dehydroxylated α-quartz SiO₂(0001) with a siloxane-bridge termination, band of the umbrella of CH3 bonded to N (mixed with the antisymmetric deformation of CH3 bonded to N; 2 modes per cell) at the reacting site after the step SiMe3(NMe2) → SiMe3* + NMe2*, simulation cell of 1.4 nm² by r2SCAN+rVV10 (remark: such values missed their lab check in r2SCAN+rVV10; the product may have lower forms) => harmonic wavenumber of the band's lowest mode 1433 cm-1, harmonic wavenumber of the band's highest mode 1464 cm-1
hydroxylated monoclinic HfO2(001), with 7.6 bridging OH per nm², band of the bend of OH bonded to two Hf (the 2nd highest in wavenumber of 5 such; 4 modes per cell) at the reacting site before the step O-H* + HfCl4 → O-HfCl3* + HCl, 1.1 nm² cell by r2SCAN+rVV10 (remark: such values missed their lab check in r2SCAN+rVV10) => harmonic wavenumber of the band's lowest mode 720 cm-1, harmonic wavenumber of the band's highest mode 732 cm-1
bare Mo(110), band of the bend of CH bonded to two C and two Mo (mixed with the bend of CH bonded to two C and Mo; the 4th highest in wavenumber of 5 such; 2 modes per cell) at the reacting site after the step C5H5* → C5H4* + H* (earlier: Cp is adsorbed alone), 1.1 nm² cell by r2SCAN+rVV10 (remark: such values missed their lab check in r2SCAN+rVV10; the product may have lower forms) => harmonic wavenumber of the band's lowest mode 884 cm-1, harmonic wavenumber of the band's highest mode 912 cm-1
hydroxyl-covered (0001) face of alpha-Al₂O₃ with 15.3 bridged OH groups/nm², band of the rock of CH3 bonded to C (mixed with the C-C stretch of CH3 bonded to C; 2 modes per cell) at the reacting site after the step O-H* + Ru(EtCp)2 → O-Ru(EtCp)* + EtCpH, simulation cell of 1.4 nm² by r2SCAN+rVV10 (remark: such values missed their lab check in r2SCAN+rVV10; the product may have lower forms) => harmonic wavenumber of the band's lowest mode 1065 cm-1, harmonic wavenumber of the band's highest mode 1089 cm-1
Ir(111) (clean), band of the symmetric C-H stretch of CH3 bonded to Si (3 modes per cell) at the reacting site before the step SiMe3* → SiMe2* + Me* (earlier: SiMe3(NMe2) dissociates at its bond to NMe2), simulation cell of 1.0 nm² by r2SCAN+rVV10 (remark: such values missed their lab check in r2SCAN+rVV10) => harmonic wavenumber of the band's lowest mode 2975 cm-1, harmonic wavenumber of the band's highest mode 2988 cm-1
β-Si₃N₄(0001) surface terminated with 6.0 NH₂ and 6.0 NH per nm², band of the C-C stretch of CH bonded to two C and Ru (mixed with the bend of CH bonded to two C and Ru; 2 modes per cell) at the reacting site after the step N-H* + Ru(EtCp)(dmpd) → N-Ru(EtCp)* + Hdmpd (dmpd = 2,4-dimethylpentadienyl), simulation cell of 1.5 nm² by r2SCAN+rVV10 (remark: such values missed their lab check in r2SCAN+rVV10; the product may have lower forms) => harmonic wavenumber of the band's lowest mode 1375 cm-1, harmonic wavenumber of the band's highest mode 1396 cm-1
Ge(111) with each topmost Ge atom capped by a single H, band of the bend of GeH bonded to three Ge (10 modes per cell) at the reacting site before the step Ge-H* + Hf(NMe2)4 → Ge-Hf(NMe2)3* + HNMe2, simulation cell of 1.2 nm² by r2SCAN+rVV10 => harmonic wavenumber of the band's lowest mode 562 cm-1, harmonic wavenumber of the band's highest mode 576 cm-1
Ru(0001) (clean), band of the rock of CH3 bonded to N (mixed with the antisymmetric deformation of CH3 bonded to N; the highest in wavenumber of 4 such; 5 modes per cell) at the reacting site after the step Ta(NMe2)5 → Ta(NMe2)4* + NMe2*, simulation cell of 1.0 nm² by r2SCAN+rVV10 (remark: such values missed their lab check in r2SCAN+rVV10; the product may have lower forms) => harmonic wavenumber of the band's lowest mode 1209 cm-1, harmonic wavenumber of the band's highest mode 1256 cm-1
Rh(111) (clean), band of the skeletal bend at CH bonded to two C and Rh (the 2nd highest in wavenumber of 3 such; 2 modes per cell) at the reacting site before the step C5H5* + H* → CpH (earlier: CpH dissociates at a bond to H), simulation cell of 1.0 nm² by r2SCAN+rVV10 (remark: such values missed their lab check in r2SCAN+rVV10) => harmonic wavenumber of the band's lowest mode 591 cm-1, harmonic wavenumber of the band's highest mode 615 cm-1
OH/H-terminated AlN(10-10) (one OH on each surface Al, one H on each surface N), band of the umbrella of CH3 bonded to N (6 modes per cell) at the reacting site after the step O-H* + Hf(NMe2)4 → O-Hf(NMe2)3* + HNMe2, simulation cell of 0.9 nm² by r2SCAN+rVV10 (remark: noisy force constants; the product may have lower forms) => harmonic wavenumber of the band's lowest mode 1413 cm-1, harmonic wavenumber of the band's highest mode 1452 cm-1
a-InGaZnO₄ (6.9 OH/nm²), band of the antisymmetric Si-C stretch of CH3 bonded to Si (mixed with the rock of CH3 bonded to Si; 2 modes per cell) at the reacting site after the step O-H* + SiMe3(NMe2) → O-SiMe3* + HNMe2, simulation cell of 1.2 nm² by r2SCAN+rVV10 (remark: such values missed their lab check in r2SCAN+rVV10; one small patch, and a learned potential made the glass; the product may have lower forms) => harmonic wavenumber of the band's lowest mode 676 cm-1, harmonic wavenumber of the band's highest mode 681 cm-1
hydroxylated anatase TiO₂(001), with 4.7 terminal OH per nm², band of the Ti-O stretch of OH bonded to Ti (the lower in wavenumber of 2 such; 3 modes per cell), simulation cell of 1.3 nm² by r2SCAN+rVV10 (remark: such values missed their lab check in r2SCAN+rVV10; the real surface's full reconstruction is left out) => harmonic wavenumber of the band's lowest mode 645 cm-1, harmonic wavenumber of the band's highest mode 658 cm-1
Si(100)-(2×1), with one H on each dimer atom, band of the bend of SiH bonded to three Si (4 modes per cell) at the reacting site after the step Si-H* + Hf(NEt2)4 → Si-Hf(NEt2)3* + HNEt2, 1.2 nm² cell by r2SCAN+rVV10 (remark: the product may have lower forms) => harmonic wavenumber of the band's lowest mode 619 cm-1, harmonic wavenumber of the band's highest mode 665 cm-1
Si₀.₅Ge₀.₅(100) with OH on the Si atom and H on the Ge atom of every dimer, alternating sides along the row, band of the O-H stretch of hydrogen-bonded OH bonded to Si (2 modes per cell) at the reacting site after the step O-H* + MoO2Cl2 → O-MoO2Cl* + HCl, simulation cell of 1.2 nm² by r2SCAN+rVV10 (remark: one random arrangement of the alloy; the product may have lower forms) => harmonic wavenumber of the band's lowest mode 3671 cm-1, harmonic wavenumber of the band's highest mode 3698 cm-1
bare TiN(100), band of the rock of CH3 bonded to Si (the highest in wavenumber of 3 such; 3 modes per cell) at the reacting site after the step SiMe3Cl → SiMe3* + Cl*, 1.2 nm² cell by r2SCAN+rVV10 (remark: such values missed their lab check in r2SCAN+rVV10; the product may have lower forms) => harmonic wavenumber of the band's lowest mode 828 cm-1, harmonic wavenumber of the band's highest mode 846 cm-1
otherwise clean Si0.25Ge0.75(001)-2×1, band of the bend of SiH bonded to three Ge (2 modes per cell) at the reacting site before the step H* + H* → H2(g) (at neighbouring atoms of two dimers in one row (Si-H and Si-H)), simulation cell of 2.5 nm² by r2SCAN+rVV10 => harmonic wavenumber of the band's lowest mode 606 cm-1, harmonic wavenumber of the band's highest mode 620 cm-1